Simulation summary

Q: What does rev-vdW-DF2 give for ordered FeS0.25Te0.75 (P4mm, #99) ((001) biaxial strain, ε = +4.5%)?
A: The strain perpendicular to the (001) plane is -3.867 %.

Task: estimate the r²SCAN result for CaPt2GaPb (P4/nmm, #129) ((001) biaxial strain, ε = -0.8%).
Answer: strain perpendicular to the (001) plane 1.075 %

Task: estimate the r²SCAN result for Y2RePt3Si4 (P-4m2) (+3% biaxial strain in the (001) plane).
Answer: strain perpendicular to the (001) plane -2.831 %

Q: What does r²SCAN give for NbAu (P4/mmm, #123) ((001) biaxial strain, ε = +1%)?
A: The strain perpendicular to the (001) plane is -1.135 %.

Q: What does r²SCAN give for WAl8 (I4/mmm, #139) ((001) biaxial strain, ε = +2%)?
A: The strain perpendicular to the (001) plane is -2.132 %.

Q: What does HSE give for Ga2Se2Te (I4_1md, #109) ((001) biaxial strain, ε = -0.75%)?
A: The strain perpendicular to the (001) plane is 0.389 %.

Task: estimate the r²SCAN result for LiNbPt2 (P4/mmm, #123) ((001) biaxial strain, ε = +1%).
Answer: strain perpendicular to the (001) plane -1.252 %

Task: estimate the r²SCAN result for RuO2 (P42/mnm) (-1% biaxial strain in the (001) plane).
Answer: strain perpendicular to the (001) plane 0.724 %

Task: estimate the r²SCAN result for Hf2GeSiO8 (I-4, #82) ((001) biaxial strain, ε = +0.5%).
Answer: strain perpendicular to the (001) plane -0.405 %

Q: What does r²SCAN give for Pt5InGe (P4/mmm) (+0.75% biaxial strain in the (001) plane)?
A: The strain perpendicular to the (001) plane is -0.877 %.

Task: estimate the r²SCAN result for ordered Sn0.8Ge0.2Te (I4, #79) ((001) biaxial strain, ε = +2%).
Answer: strain perpendicular to the (001) plane -0.026 %

Task: estimate the r²SCAN result for TiMn2Fe5 (I4/mmm) (-1.5% biaxial strain in the (001) plane) (remark: doubtful).
Answer: strain perpendicular to the (001) plane 1.006 %